Simulation summary

magnesite (magnesium carbonate), under biaxial strain of +1% in the (0001) plane
functional: PET-MAD-S 1.6 (machine-learned potential)
energy relative to the unstrained cell: 1.641 meV/atom
mean in-plane stress, positive in tension: 2.796 GPa